DFT results

Si diffusion along the Σ7 (321)[-111] symmetric tilt grain boundary in fcc Rh
functional: PBEsol
remark: the same calculation in r2SCAN missed its lab check
segregation energy referenced to the solute's lowest-energy site in bulk Rh (negative values favor segregation): -0.89 eV